* Ce2Mn2Cu6Zn9 in R-3m: DFT (PBE) volume 15.4 Å³ per atom
* rhombohedral PuCm₂O₅ in R-3m: DFT (PBEsol) Debye-averaged speed of sound 2.43 km s⁻¹, maximum sound velocity over all directions 4.90 km s⁻¹, min. single-crystal sound speed (all directions) 1.75 km s⁻¹, characteristic acoustic impedance of the polycrystalline material 54.0 MRayl, Cahill–Watson–Pohl κ_L,min at T = 300 K 0.78 W/m·K